| Compound | Case | Theory | Result |
|---|---|---|---|
| otherwise clean InAs(110) surface | reaction PH3(g) + CH3* → PH2* + CH4(g) (exchange with a surface group; the molecule's H atom bonds to the surface group's C atom, and the rest of the molecule stays on the surface) at a surface In atom, a neighbouring As bears H, 1.57 nm² cell | r2SCAN+rVV10 | Bader atomic charge Q(In) of the reacting atom in the transition-state structure 0.94 e; Bader atomic charge Q(C) of the reacting atom in the transition-state structure -0.42 e; Bader atomic charge Q(P) of the reacting atom in the transition-state structure 0.82 e; Bader atomic charge Q(H) of the reacting atom in the transition-state structure 0.18 e |
| otherwise clean InN(11-20) surface | reaction H2O(g) + CH3* → OH* + CH4(g) (exchange with a surface group; the molecule's H atom bonds to the surface group's C atom, and the rest of the molecule stays on the surface) at a surface In atom, a neighbouring N bears H, 1.40 nm² cell | r2SCAN+rVV10 | Bader atomic charge Q(In) of the reacting atom in the transition-state structure 1.56 e; Bader atomic charge Q(C) of the reacting atom in the transition-state structure -0.47 e; Bader atomic charge Q(O) of the reacting atom in the transition-state structure -1.23 e; Bader atomic charge Q(H) of the reacting atom in the transition-state structure 0.43 e |